When anatase TiO₂:In,V (1 In and 1 V at Ti sites, 8-formula-unit cell) (lowest arrangement found, stress-free, space group Cmm2, the ideal anatase cell's axes a ≤ b) is calculated with r²SCAN+rVV10 (remark: not checked against measurements; the cell is polar, so this may be a frozen ferroelectric's response; includes local shifts around the defects), the ionic polarization from formal charges is 8.8 μC/cm². We ran dielectric-dependent range-separated hybrid r²SCAN on Ge on Sn's site beside a vacancy of S in free-standing monolayer 1T-SnS2 (remark: such values missed their lab check) and found that its transition level above valence band (0/-1) is 3.12 eV, its transition level below conduction band (0/-1) is 0.47 eV, its transition level relative to the vacuum level (0/-1) is -4.91 eV, its transition level above valence band (-1/-2) is 3.47 eV, its transition level below conduction band (-1/-2) is 0.11 eV and its transition level relative to the vacuum level (-1/-2) is -4.55 eV. When a Ga atom (bonded to 3 Cl, and to 2 O of the surface) of intact adsorbed GaCl3 on bare amorphous InGaZnO₄ substrate (coverage 0.86 per nm²) is calculated with PBEsol ΔSCF on r²SCAN+rVV10 geometries (remark: its lab check passed, but had no case like this; one small patch, and a learned potential made the glass; partly dissociated, with a bond stretched by over 18%; its calibration, in a metal, may not carry over), the core-level Ga 2p3/2 binding energy (from the vacuum level of the adsorbate-free surface, calibrated to one measured line) is 1123.74 eV. We ran rev-vdW-DF2 on atomic Si adsorbed on Ru/Si-terminated CsCl-type RuSi(110) and found that its net Bader charge on the adsorbate is 0.52 e, its work function change on adsorption (one adsorbate per 0.97 nm²) is -0.13 eV and its highest harmonic wavenumber of the adsorbate is 311 cm-1.